Simulation summary

Calculations on Ca2CdC3N6 (No. 12) with optB88-vdW (remark: doubtful: it includes the strain energy of another functional's geometry) yield a ΔE_mix vs. R-3m CaCN2 and R-3m CdCN2 of 0.223 meV/atom.